Calculated properties

formula	space group	method	result
Ca4DyO10B3	Cm	r2SCAN meta-GGA	mean Bader basin volume (Ca) 11.8 Å³; mean Bader basin volume (Dy) 13.8 Å³; mean Bader basin volume (B) 1.6 Å³; mean Bader basin volume (O) 15.7 Å³
Ir2ScY	P4/mmm	r2SCAN meta-GGA	mean Bader basin volume (Y) 13.5 Å³; mean Bader basin volume (Sc) 9.6 Å³; mean Bader basin volume (Ir) 24.9 Å³
CeLi8Se6	R-3	r2SCAN meta-GGA	mean Bader basin volume (Li) 3.8 Å³; mean Bader basin volume (Ce) 19.2 Å³; mean Bader basin volume (Se) 41.9 Å³
magnesium selenide	P42/mnm	r2SCAN+rVV10	mean Bader basin volume (Mg) 6.8 Å³; mean Bader basin volume (Se) 47.4 Å³
Ga6PtBa	P4/mmm	r2SCAN meta-GGA	mean Bader basin volume (Ba) 25.4 Å³; mean Bader basin volume (Pt) 23.9 Å³; mean Bader basin volume (Ga) 18.7 Å³
PrK2Br5	Pnma	r2SCAN+rVV10	mean Bader basin volume (K) 21.1 Å³; mean Bader basin volume (Pr) 20.1 Å³; mean Bader basin volume (Br) 38.0 Å³
Zn6ScCa5	Cmmm	r2SCAN meta-GGA	mean Bader basin volume (Ca) 15.2 Å³; mean Bader basin volume (Sc) 13.7 Å³; mean Bader basin volume (Zn) 31.4 Å³
RuLa2CaC4	C2/m	r2SCAN meta-GGA	mean Bader basin volume (Ca) 12.6 Å³; mean Bader basin volume (La) 21.8 Å³; mean Bader basin volume (Ru) 23.4 Å³; mean Bader basin volume (C) 14.0 Å³
AlCuCa	P-62m	r2SCAN meta-GGA	mean Bader basin volume (Ca) 14.0 Å³; mean Bader basin volume (Cu) 25.6 Å³; mean Bader basin volume (Al) 19.7 Å³
Pd2Ni2Ti2ZrAs4	Pm	r2SCAN meta-GGA	mean Bader basin volume (Zr) 13.5 Å³; mean Bader basin volume (Ti) 10.5 Å³; mean Bader basin volume (Ni) 13.3 Å³; mean Bader basin volume (Pd) 17.5 Å³; mean Bader basin volume (As) 20.4 Å³
ThInLiTe3	Cmcm	r2SCAN+rVV10	mean Bader basin volume (Li) 3.8 Å³; mean Bader basin volume (In) 31.0 Å³; mean Bader basin volume (Th) 24.1 Å³; mean Bader basin volume (Te) 45.8 Å³
Ti3PtZn2	P4mm	r2SCAN meta-GGA	mean Bader basin volume (Ti) 12.7 Å³; mean Bader basin volume (Pt) 21.5 Å³; mean Bader basin volume (Zn) 16.9 Å³
C14H17N3O2	C2	r2SCAN+rVV10	mean Bader basin volume (C) 9.0 Å³; mean Bader basin volume (H) 6.4 Å³; mean Bader basin volume (O) 16.4 Å³; mean Bader basin volume (N) 14.2 Å³
AlGaNi2Mg4	P-6m2	r2SCAN meta-GGA	mean Bader basin volume (Mg) 6.9 Å³; mean Bader basin volume (Ni) 32.7 Å³; mean Bader basin volume (Ga) 23.4 Å³; mean Bader basin volume (Al) 16.2 Å³
Y8PtAu2	C2/m	r2SCAN meta-GGA	mean Bader basin volume (Y) 21.1 Å³; mean Bader basin volume (Pt) 45.1 Å³; mean Bader basin volume (Au) 42.2 Å³
ZnCd4O5	I4	r2SCAN meta-GGA	mean Bader basin volume (Cd) 13.7 Å³; mean Bader basin volume (Zn) 9.5 Å³; mean Bader basin volume (O) 12.0 Å³